With rev-vdW-DF2, we obtain for an ordered monolayer of the thiol C11H22S (R-SH → RS* + ½ H2, R = undec-10-enyl) on (111) face of bare aluminum (areal density 4.84 nm⁻², 1-molecule supercell) (remark: this kind of calculation missed its lab check) a monolayer thickness (from the uncoated surface's top atom to the molecules', not counting H) of 13.6 Å.